PdSn3 in Pmmn, no. 59 (+1% biaxial strain in the (001) plane) was studied in optB88-vdW (remark: doubtful: the k-mesh, or the interpolation on it, may be too coarse), where its DOS within ~0.2 eV of EF equals 0.464 states/eV per atom. Within r2SCAN, La3Mg4Lu in P4/mmm, no. 123 is found to have an a-axis lattice constant of 3.884 angstrom, a c lattice constant of 15.86 angstrom, a mass density of 4.781 g cm⁻³, a mean nearest-neighbour distance of 3.359 angstrom, a shortest bond length from La to its first coordination sphere of 3.422 angstrom and a longest La–X distance (X = first-shell neighbor) of 4.103 angstrom.